Task: estimate the SevenNet-l3i5 (machine-learned potential) result for the point defect O_{i}^{0} in wurtzite aluminum phosphide [P6_3mc] (P-rich case, periodic cell with 48 atoms).
Answer: formation energy -1.79 eV

Task: estimate the SevenNet-l3i5 (machine-learned potential) result for a neutral O vacancy (site 4 of 4) in Mg4GeSiO8 [P3m1] (28-atom cell, from the pure elements).
Answer: formation energy 4.16 eV

Q: What does AM05 give for the point defect C_{i}^{0} in fluorite-type Al2Cu [Fm-3m] (Al-rich case, periodic cell with 24 atoms) (remark: doubtful: it includes the strain energy of another functional's geometry)?
A: The formation energy is 2.94 eV.

Task: estimate the rVV10 result for a neutral H interstitial in FeNbS4 [P-6m2] (24-atom cell, from the pure elements).
Answer: formation energy 1.47 eV

Q: What does optB86b-vdW give for a neutral Ge vacancy (site 5 of 6) in Ge6Si [C2/m] (56-atom cell, Ge-rich) (remark: doubtful: it includes the strain energy of another functional's geometry)?
A: The formation energy is 1.87 eV.

Task: estimate the RPBE result for the point defect V_{Al}^{0} (site 2 of 2) in ordered In0.25Al0.75P [I-42m] (32 atoms per supercell, pure elements as reference) (remark: doubtful: it includes the strain energy of another functional's geometry).
Answer: formation energy 4.73 eV

Task: estimate the rVV10 result for the point defect V_{O}^{0} (next to 2 Si and 1 Sn) in ordered Sn0.25Si0.75O2 [C2/m] (48 atoms per supercell, pure elements as reference) (remark: doubtful: it includes the strain energy of another functional's geometry).
Answer: formation energy 4.47 eV

Q: What does r²SCAN give for a neutral Ba vacancy in Ba2TiPbO6 [P4mm] (30-atom cell, from the pure elements) (remark: doubtful)?
A: The formation energy is 9.80 eV.

Q: What does GGA-PBE give for the point defect V_{Ru}^{0} in RuPdSi4 [R-3m] (24 atoms per supercell, pure elements as reference) (remark: doubtful: it includes the strain energy of another functional's geometry)?
A: The formation energy is 1.93 eV.

Task: estimate the GGA-PBEsol result for the point defect V_{As}^{0} (site 2 of 4) in Ga2Al5As7 [P1] (28 atoms per supercell, pure elements as reference).
Answer: formation energy 3.65 eV

Q: What does r²SCAN give for the point defect V_{As}^{0} (next to 1 Ga and 3 In) in ordered In0.5Ga0.5P0.5As0.5 [Cm] (36 atoms per supercell, pure elements as reference) (remark: doubtful: it includes the strain energy of another functional's geometry)?
A: The formation energy is 2.88 eV.

Q: What does SevenNet-l3i5 (machine-learned potential) give for the point defect Mg_{i}^{0} in MgRuSn4 [I4/mcm] (24 atoms per supercell, pure elements as reference)?
A: The formation energy is 1.29 eV.

Task: estimate the MACE-MPA-0 (machine-learned potential) result for a neutral O vacancy (next to 2 Hg and 4 Mg) in Mg2HgZnO4 [P4/mmm] (32-atom cell, from the pure elements).
Answer: formation energy 2.14 eV

Q: What does SevenNet-l3i5+D3(BJ) (machine-learned potential) give for the point defect Si_{Cr}^{0} in chromium disilicide (CrSi2) [P6_422] (Cr-rich case, periodic cell with 27 atoms)?
A: The formation energy is 3.79 eV.

Q: What does GGA-PBE give for the point defect Cl_{Br}^{0} in ordered LiCl0.5Br0.5 [R-3m] (28 atoms per supercell, pure elements as reference)?
A: The formation energy is -0.48 eV.

Q: What does r²SCAN+rVV10 give for a neutral Si vacancy (site 8 of 8) in Si2GeN4 [P1] (28-atom cell, from the pure elements) (remark: doubtful: it includes the strain energy of another functional's geometry)?
A: The formation energy is 11.77 eV.

Q: What does DFT-LDA give for the point defect Si_{i}^{0} in ordered Sr0.75Ca0.25Si2 [R32] (24 atoms per supercell, pure elements as reference) (remark: doubtful: it includes the strain energy of another functional's geometry)?
A: The formation energy is 1.82 eV.

Task: estimate the SevenNet-0 (machine-learned potential) result for a neutral La vacancy in LaAlO3 [I4/mcm] (40-atom cell, from the pure elements).
Answer: formation energy 11.60 eV

Q: What does GGA-PBE give for the point defect Sb_{As}^{0} (site 1 of 2) in Mg6As2BiSb [C2] (30 atoms per supercell, pure elements as reference)?
A: The formation energy is 0.66 eV.

Task: estimate the DFT-LDA result for the point defect V_{Mn}^{0} in LiMgPdSn-type MnFeCoSi (32 atoms per supercell, pure elements as reference).
Answer: formation energy 0.63 eV

Q: What does SevenNet-l3i5 (machine-learned potential) give for a neutral F interstitial in CeO2 [I41/amd] (30-atom cell, Ce-rich)?
A: The formation energy is -1.04 eV.

Q: What does SevenNet-0 (machine-learned potential) give for a neutral Ge-on-Sn antisite in SnGeSe2 [Pmc21] (32-atom cell, from the pure elements) (remark: doubtful: it includes the strain energy of another functional's geometry)?
A: The formation energy is 0.45 eV.

Task: estimate the GGA-PBEsol result for a neutral Mg vacancy in MgTa2O6 [P42/mnm] (36-atom cell, from the pure elements).
Answer: formation energy 9.09 eV

Task: estimate the GGA-PBE result for the point defect Ge_{i}^{0} in ordered Si0.125Ge0.875 [Pmm2] (Si-rich case, periodic cell with 32 atoms) (remark: doubtful).
Answer: formation energy 3.40 eV